| crystal | symmetry | method | remark | ΔE_mix vs. Pc Mg₂SnGeN₄ and Pc Mg₂SnSiN₄ [meV per atom] |
|---|---|---|---|---|
| Sn₂Mg₄SiGeN₈ | P1 | optB86b-vdW | doubtful: it includes the strain energy of another functional's geometry | -0.412 |